Q: What does r2SCAN give for the Al_Ru–P_Ru defect pair in Ru (space group #194) (96-site supercell, pair separation 2.95 Å, lattice-site separation 2.71 Å, 3 common host neighbors)?
A: The change in total relaxation volume on association of the two defects is 0.4 Å^3, the greatest distance moved by a host atom is 0.05 Å, the q_Bader(Al) is 1.98 e, the minimum Al-Ru distance is 2.64 Å, the off-center displacement of Al is 0.05 Å and the q_Bader(P) is -0.39 e.

Q: What does r2SCAN give for the Mn_Mo-N_i pair in Mo (space group #229) (supercell of 108 sites, pair distance 1.85 Å, 4 shared host neighbours, N with 5 neighbouring Mo)?
A: The change in total relaxation volume on association of the two defects is -2.5 Å^3, the greatest distance moved by a host atom is 0.30 Å, the q_Bader(Mn) is 0.32 e, the minimum Mn-Mo distance is 2.60 Å, the off-center displacement of Mn is 0.37 Å and the q_Bader(N) is -1.50 e.